{"formula": "diamond cubic Si", "sg": "Fd-3m", "case": "interstitial Rh, charge +1, spin 1, about Td symmetry, nucleus: Si with 4 Si at 2.36 to 2.40 Å and 1 Rh at 2.75 Å, 2.75 Å from the atom with the most spin, mean of 6 alike", "xc": "DD-PBE0 on HSE06 geometries", "remark": "rough, as it's sensitive to the k-mesh; the isotropic part lacks core polarization", "isotropic ²⁹Si hyperfine coupling a [MHz]": -2.52, "axial ²⁹Si hyperfine coupling b (A∥ = a + 2b) [MHz]": -2.42}
{"formula": "4H-SiC", "sg": "P6_3mc", "case": "C antisite on the Si site adjacent to substitutional vanadium on the Si site, 4H polytype, charge -1, spin 1, on the quasi-cubic site of Si and the quasi-cubic site of Si, about C1 symmetry, nucleus: Si with 4 C at 1.85 to 1.90 Å, 3.03 Å from the atom with the most spin", "xc": "HSE06 hybrid DFT", "remark": "the isotropic part lacks core polarization", "isotropic ²⁹Si hyperfine coupling a [MHz]": -16.7, "axial ²⁹Si hyperfine coupling b (A∥ = a + 2b) [MHz]": -0.84}